When the 99Ru Mössbauer spectrum of CoRuS4 (P21/c) is calculated with r²SCAN, the Ru Mössbauer shift δ (w.r.t. Ru metal) is -0.43 mm/s, the Mössbauer quadrupole coupling of ruthenium is 0.26 mm/s, the Ru-site V_zz is 3.32 ×10²¹ V/m² and the (V_xx − V_yy)/V_zz at the Ru site is 0.87.
We ran r²SCAN on Ru-99 Moessbauer spectrometry of monoclinic O6 Pt1 Ru1 Sr2 (C2/m) and found that its Ru Mössbauer shift δ (w.r.t. Ru metal) is 0.03 mm/s, its Mössbauer quadrupole coupling of ruthenium is -1.21 mm/s, its Ru-site V_zz is -15.6 ×10²¹ V/m² and its (V_xx − V_yy)/V_zz at the Ru site is 0.14.
We ran r²SCAN on Ru-99 Moessbauer spectrometry of orthorhombic Cu1 F7 Ru1 (Imma) and found that its Ru Mössbauer shift δ (w.r.t. Ru metal) is 0.03 mm/s, its Mössbauer quadrupole coupling of ruthenium is -0.79 mm/s, its Ru-site V_zz is -10.2 ×10²¹ V/m² and its (V_xx − V_yy)/V_zz at the Ru site is 0.11.
We ran r²SCAN on Ru-99 Moessbauer spectrometry of hexagonal Co1 Ru1 Ta1 (P63/mmc) and found that its Ru Mössbauer shift δ (w.r.t. Ru metal) is 0.04 mm/s, its Mössbauer quadrupole coupling of ruthenium is -0.01 mm/s, its Ru-site V_zz is -0.067 ×10²¹ V/m² and its (V_xx − V_yy)/V_zz at the Ru site is 0.00.
When Ru-99 Moessbauer spectrometry of tetragonal Nb1 Ru2 Sc1 (P4/mmm) is calculated with r²SCAN, the Ru Mössbauer shift δ (w.r.t. Ru metal) is -0.03 mm/s, the Mössbauer quadrupole coupling of ruthenium is 0.07 mm/s, the Ru-site V_zz is 0.94 ×10²¹ V/m² and the (V_xx − V_yy)/V_zz at the Ru site is 0.16.
We ran r²SCAN on Ru-99 Moessbauer spectrometry of tetragonal Ir1 P2 Ru1 Sr1 (I-4m2) and found that its Ru Mössbauer shift δ (w.r.t. Ru metal) is -0.45 mm/s, its Mössbauer quadrupole coupling of ruthenium is 0.09 mm/s, its Ru-site V_zz is 1.14 ×10²¹ V/m² and its (V_xx − V_yy)/V_zz at the Ru site is 0.00.
When Ru-99 Moessbauer spectrometry of triclinic Pt2 Rh5 Ru2 (P-1) is calculated with r²SCAN, the Ru Mössbauer shift δ (w.r.t. Ru metal) is -0.13 mm/s, the Mössbauer quadrupole coupling of ruthenium is 0.12 mm/s, the Ru-site V_zz is 1.49 ×10²¹ V/m² and the (V_xx − V_yy)/V_zz at the Ru site is 0.68.
We ran r²SCAN on Ru-99 Moessbauer spectrometry of orthorhombic Au1 La3 Ru1 (Pnma) and found that its Ru Mössbauer shift δ (w.r.t. Ru metal) is 0.34 mm/s, its Mössbauer quadrupole coupling of ruthenium is -0.63 mm/s, its Ru-site V_zz is -8.18 ×10²¹ V/m² and its (V_xx − V_yy)/V_zz at the Ru site is 0.71.